crystal; symmetry; system; method; remark; result
Sc₂TiNbAg₄ intermetallic; Pmm2; -; DFT-PBEsol; -; total magnetic moment per atom 0.17 μB/atom
ZrSi₅N₈; Pm; -; DFT-r2SCAN; doubtful: it includes the strain energy of another functional's geometry; enthalpy of formation -1.20 eV atom⁻¹
niobium carbide (NbC); P6₃/mmc; -; DFT-PBE; -; "electronic DOS in a window of about ±0.2 eV centered on the Fermi energy 0.480 states/eV per atom; average electron speed at the Fermi level 4.144 10⁵ m/s; ħω_p (directional average) 5.285 eV; ħω_p,ab 3.984 eV; ω_p ∥ c 7.213 eV; direction-averaged ρλ 9.949 10⁻¹⁶ Ω m²"
HfNiGe2Si2; F222; -; PET-OMat-S (machine-learned potential); -; V/N 15.6 Å3/atom
aluminum cadmium indium oxide (AlCd₂InO₅); P6₃/mmc; -; DFT-PBEsol; doubtful: the gap is so narrow that the bands may be inverted; hole effective mass (harmonic mean over directions) 2.032 m₀
GeSSe; -; sheet; DFT-PBEsol; -; average two-dimensional elastic modulus E_2D 52.74 N/m
gold aluminum chloride (AuAlCl₄); R-3m; -; PBE+D3; -; V/N 22.0 Å3/atom
hafnium nickel arsenide (HfNiAs); Pnma; -; DFT-PBE; -; "lattice parameter a 6.441 angstrom; lattice constant b 3.863 angstrom; lattice parameter c 7.329 angstrom"